Simulation summary

At the r²SCAN+rVV10 level, one NO molecule in SiO2 in the amorphous state (at one cell's bottleneck, in a ring of 9 Si and 9 O atoms, centred 2.25 Å from the nearest atom of the undisturbed glass, closest contact O to O 2.51 Å) (remark: a learned potential made the glass; the search can miss sites where the gas takes an electron or reacts) shows a length of the jump through the saddle point of 6.1 Å, a maximum net displacement of a glass atom in the jump over the barrier of 0.3 Å, an Em of that single hop from its higher-energy site (coarser settings) of 0.79 eV and an activation energy for that single hop out of the deeper well (coarser computational settings) of 0.99 eV.
At the r²SCAN+rVV10 level, one CO molecule in organosilicate glass (SiCOH) with CH3/Si = 2/3 (Si27C18O45H54 model) (at one cell's bottleneck, centred 1.91 Å from the nearest atom of the undisturbed glass, closest contact C to H 2.48 Å) (remark: the glass is a bond-switching model; the top is approximate, as no saddle converged) shows a length of the jump through the saddle point of 8.0 Å, a maximum net displacement of a glass atom in the jump over the barrier of 0.5 Å, an Em of that single hop from its higher-energy site (coarser settings) of 0.14 eV and an activation energy for that single hop out of the deeper well (coarser computational settings) of 0.16 eV.